First-principles data

| Compound | Symmetry | Method | Young's modulus [GPa] |
|---|---|---|---|
| Li₂KCs₂I₅ | C2/m | DFT (r2SCAN) | 15 |
| Re₂BrCl₇ | P2/c | r2SCAN+rVV10 | 29 |